Calculated properties

F_S in free-standing monolayer 2H-MoS2 under 2% biaxial tensile strain was studied in rev-vdW-DF2 (remark: not checked against measurements), where its E_form (neutral) relative to the isolated F2 molecule and α-S equals -0.34 eV.

Within r2SCAN+rVV10, Mo on W's site in free-standing monolayer WS2 (2H) under 2% biaxial compression (remark: a lower bound, as the guest's own compounds aren't counted; not checked against measurements) is found to have a formation energy in charge state 0, W-rich conditions, with Mo in equilibrium with bcc Mo of -0.24 eV and a formation energy in charge state 0, S-rich conditions, with Mo in equilibrium with bcc Mo of -2.75 eV.

Within HSE06, an adatom of Pt on free-standing monolayer 1T-ZrS2 (remark: a hybrid suits the metal reservoir poorly; not checked against measurements) is found to have a ΔHf(q = 0) vs fcc Pt of 0.67 eV.

Mg substituting for Mo in free-standing monolayer 2H-MoSe2 was studied in r2SCAN+rVV10 (remark: not checked against measurements), where its E^f[D^0] with hcp Mg and bcc Mo as reservoirs equals 2.87 eV.

Within HSE06, Co_W–H_ad complex in free-standing monolayer 2H-WSe2 (remark: a hybrid suits the metal reservoir poorly; not checked against measurements) is found to have a formation energy when neutral (from hcp Co, H2 gas and bcc W) of 3.38 eV.

Within HSE06, Co substituting for Pd in freestanding pentagonal-structured monolayer PdS2 (remark: a hybrid suits the metal reservoir poorly; a lower bound, as the guest's own compounds aren't counted; not checked against measurements) is found to have a neutral defect formation energy under S-rich conditions, with μ_Co referenced to hcp Co of -1.07 eV and a neutral defect formation energy under Pd-rich conditions, with μ_Co referenced to hcp Co of 0.22 eV.

Within HSE06, F_S in free-standing monolayer Janus 2H-MoSSe (remark: not checked against measurements) is found to have an E_form (neutral) relative to the isolated F2 molecule and α-S of -0.24 eV.